Calculated properties

We ran PBEsol on Ir7Ga3 (C2/m) and found that its density of states within about 0.2 eV of the Fermi level is 0.998 states/eV per atom. We ran PET-MAD-S 1.6 (machine-learned potential) on MgCu7S5Se3 (P3m1) (+1% biaxial strain in the (0001) plane) and found that its volume is 19 Å³ per atom. We ran MACE-MPA-0 (machine-learned potential) on Ti3V3Ir2 (R32) and found that its lowest optical phonon at the zone centre (negative if imaginary) is 75.97 cm⁻¹. We ran r2SCAN on Mg2Hg3Zn2Te7 (R3m) (-1.5% biaxial strain in the (10-10) plane) and found that its strain normal to the (10-10) plane is 1.457 %. We ran PBEsol on Hf6VCrMn8 (I4/mmm) (on the lattice of Ti6VCrMn8) (remark: doubtful) and found that its net magnetic moment is 0.0 μB per atom. When HfAgF6 (R-3) is calculated with SevenNet-0 (machine-learned potential), the volume is 17 Å³ per atom. We ran r2SCAN on TaNb2MoW12 (Fmmm) (at 12 GPa) and found that its density of states within about 0.4 eV of the Fermi level is 0.393 states/eV per atom. We ran PBEsol on Al5Sb3Se3 (Pmm2) (+1.6% uniaxial strain along [010]) and found that its mean electron effective mass is 0.20 electron masses. We ran PBEsol on Sr2MgTe3 (P-3m1) (P3m1 order with 33% unlike pairs) and found that its volume is 32 Å³ per atom. We ran Stillinger-Weber (force field) on CdZn2S2Se (R3m) and found that its shear modulus (Hill average) is 33.39 GPa, its Young's modulus (Hill average) is 87.64 GPa, its elastic constant C11 is 125.3 GPa, its elastic constant C12 is 56.01 GPa, its elastic constant C13 is 51.85 GPa and its elastic constant C33 is 131.2 GPa. When Rb2KCu3P2 (R-3m) is calculated with PBEsol, the refractive index at 193 nm is 1.310, the extinction coefficient at 193 nm is 1.456 and the long-wavelength refractive index (mean over directions) is 2.652. We ran HSE06 on Zr4ZnCdO (P-1) and found that its density of states within about 0.4 eV of the Fermi level is 0.567 states/eV per atom.